Calculated properties

Ba2Nb2O7 in Cmcm, no. 63 by TASK -> TASK-calculated energy separation between the lowest direct gap and the fundamental gap 0.00 eV
cubic perovskite SrSiO3 by TASK -> TASK-calculated energy separation between the lowest direct gap and the fundamental gap 0.74 eV
InSiS3 in P-31m, no. 162 by TASK -> TASK-calculated energy separation between the lowest direct gap and the fundamental gap 0.42 eV
Ba2TiOF6 in Cc, no. 9 by TASK -> TASK-calculated energy separation between the lowest direct gap and the fundamental gap 0.00 eV
Ge(SeO3)2 in P21/c, no. 14 by TASK -> TASK-calculated energy separation between the lowest direct gap and the fundamental gap 0.06 eV
pinchite (Hg5O4Cl2) by TASK -> TASK-calculated energy separation between the lowest direct gap and the fundamental gap 0.10 eV